{"formula": "Co2RhRu2(11-20)", "sg": "R3m, no. 160", "case": "6.5-Å-thick slab", "xc": "DFT-PBEsol", "density of states within about 0.2 eV of the Fermi level [states/eV per atom]": 1.417, "spin polarisation near the Fermi level [%]": -9.43, "largest spin moment on one atom [μB]": 1.669}
{"formula": "Cu3Au-type InNi3", "xc": "DFT-PBE", "density of states within about 0.2 eV of the Fermi level [states/eV per atom]": 1.009, "mean Fermi velocity [10⁵ m/s]": 2.311, "spin polarisation near the Fermi level [%]": -53.00, "largest spin moment on one atom [μB]": 0.249}
{"formula": "Al3Cu2Ag(100)", "sg": "C2, no. 5", "case": "6.8-Å-thick slab", "xc": "DFT-PBEsol", "remark": "doubtful", "density of states within about 0.2 eV of the Fermi level [states/eV per atom]": 0.375}
{"formula": "MoNbSe4", "sg": "Cm, no. 8", "xc": "r2SCAN+D3(BJ)-ATM", "density of states within about 0.2 eV of the Fermi level [states/eV per atom]": 0.518}
{"formula": "MgAg2Al", "sg": "Fm-3m", "case": "(110) surface, 9.2 Å film", "xc": "DFT-PBE", "density of states within about 0.2 eV of the Fermi level [states/eV per atom]": 0.349}
{"formula": "TiSe", "sg": "Pnma", "case": "(100) surface, 9.6 Å film", "xc": "DFT-PBEsol", "remark": "doubtful: the cells may differ in a second way, such as a distortion that only some of them made, so their differences needn't come from the stated change", "density of states within about 0.2 eV of the Fermi level [states/eV per atom]": 0.807}
{"formula": "Fe2PBr", "sg": "P4mm", "case": "sheet, 2 layers", "xc": "DFT (LDA)", "density of states within about 0.2 eV of the Fermi level [states/eV per atom]": 0.615, "spin polarisation near the Fermi level [%]": -3.15, "largest spin moment on one atom [μB]": 2.488}
{"formula": "Sn3Ce", "case": "(111) film, about 8 Å thick, with yttrium in place of the outermost cerium", "xc": "DFT-r2SCAN", "density of states within about 0.2 eV of the Fermi level [states/eV per atom]": 0.696, "spin polarisation near the Fermi level [%]": 55.57, "largest spin moment on one atom [μB]": 0.975}
{"formula": "MoVGe4(010)", "sg": "P21/m, no. 11", "case": "6.9-Å-thick slab", "xc": "DFT-PBEsol", "density of states within about 0.2 eV of the Fermi level [states/eV per atom]": 0.735}
{"formula": "AgSiF6", "sg": "P-1, no. 2", "xc": "vdW-DF-cx", "density of states within about 0.2 eV of the Fermi level [states/eV per atom]": 0.750}
{"formula": "L10 FeNi(110)", "case": "8.7-Å-thick slab", "xc": "DFT-PBE", "density of states within about 0.2 eV of the Fermi level [states/eV per atom]": 0.852, "spin polarisation near the Fermi level [%]": -57.00, "largest spin moment on one atom [μB]": 2.917}
{"formula": "Pt2Mo(001)", "sg": "Immm, no. 71", "case": "8.3-Å-thick slab", "xc": "DFT-PBEsol", "density of states within about 0.2 eV of the Fermi level [states/eV per atom]": 0.870}